The reaction 1/2 O2(g) → O(surface) on Ge(111), with one H on each top Ge atom, after adsorbing 14.4 O per nm² (1.25 nm² cell) was studied in r2SCAN+rVV10 (remark: this method missed its lab check on metals; a rebuilt layer, which a real surface needn't reach), where its mean reaction energy (from zero up to this coverage) equals -2.57 eV and its mean reaction energy (from 7.2 per nm² up to this coverage) equals -2.55 eV. The reaction HBr(g) → HBr(surface, split or whole) on HBr-adsorbed β-Si$_{3}$N$_{4}$(10-10) (2.3 molecules/nm², initially bare) (1.32 nm² cell) was studied in rev-vdW-DF2//r2SCAN+rVV10 (remark: not checked against measurements; a rebuilt layer, which a real surface needn't reach), where its mean reaction energy (from zero up to this coverage) equals -4.08 eV and its mean reaction energy (from 1.5 per nm² up to this coverage) equals -4.17 eV. The reaction HBr(g) → Br(surface) + 1/2 H2(g) on Br-covered GaAs(110) at a coverage of 8.9 Br atoms/nm², starting from the clean surface (1.35 nm² cell) was studied in r2SCAN+rVV10 (remark: this method missed its lab check on metals; a rebuilt layer, which a real surface needn't reach), where its mean reaction energy (from zero up to this coverage) equals -1.00 eV.